First-principles data

In<sub>4</sub>As<sub>3</sub>P [#25] by HSE06 with spin-orbit coupling where it matters, averaged at 300 K, over all directions -> average hole effective mass (HSE06) 0.42 m0
V12O29 [C2/m] by r2SCAN+U -> average volume per atom 12 Å³ per atom